Simulation summary

DD-r2SCAN run on β-SiC, silicon monovacancy (V_Si), charge-state-specific ground-state geometry (remark: not checked against measurements) finished: relaxation volume (charge -1, Fermi level at the valence band top) = 2.5 Å³, relaxation volume (charge -1, Fermi level at the conduction band bottom) = 2.8 Å³, slope of the formation energy with tensile biaxial strain in the (001) plane (charge -1, Fermi level at the valence band top) = -50 meV/%, slope of the formation energy with tensile strain under uniaxial stress along [110] (charge -1, Fermi level at the valence band top) = -26 meV/%
r2SCAN run on rock-salt TiN, antimony-on-titanium substitution (Sb_Ti) (remark: not checked against measurements) finished: relaxation volume = 8.1 Å³, slope of the formation energy with tensile biaxial strain in the (001) plane = -234 meV/%, slope of the formation energy with tensile strain under uniaxial stress along [100] = -96 meV/%
r2SCAN run on NiSi (Pnma), palladium-on-nickel substitution (Pd_Ni) finished: relaxation volume (192-site supercell) = 6.1 Å³, distance from the defect atom to the nearest Si atom = 2.35 Å, Bader charge of the Pd defect atom = -0.93 e
r2SCAN run on TiSi2 (Cmcm), H trapped at a vacancy of Ti, H next to 2 Si and 2 Ti (remark: rough, from a coarse k-mesh) finished: relaxation volume = -3.5 Å³